HSE06 on r2SCAN geometries gives an O atom (bonded to 1 Ga and 3 Zn at 1.91 to 2.03 Å) in a-InGaZnO4 (cooling rate 3 K/ps) (defect-free, melt-quenched sample 8) (remark: such values missed their lab check; a learned potential made the glass) a quadrupole coupling C_Q of ¹⁷O of 2.16 MHz.